First-principles data

We ran r²SCAN on an H atom (neighbours In at 1.86 Å (which has 5 O), In at 2.03 Å (5 O); nearest O at 2.44 and 2.53 Å) at interstitial H (charge -1; as H on metal; nearest metals In at 1.9 Å, In at 2.0 Å, Zn at 2.7 Å, In at 2.9 Å and In at 3.5 Å) in amorphous In-Zn oxide (In:Zn = 5:1) (remark: such values missed their lab check, which had only other elements; a learned potential made the glass; usually not the lowest form at this charge; includes a lasting rearrangement of the glass) and found that its C_Q(²H) is 0.059 MHz and its electric field gradient asymmetry parameter is 0.13.